First-principles data

Calculations on tetragonal ordered Sc₀.₅Al₀.₅N (P4/mmm, #123) (-1.6% biaxial strain in the (110) plane) with HSE03 yield a computed minimum vertical band gap of 1.531 eV.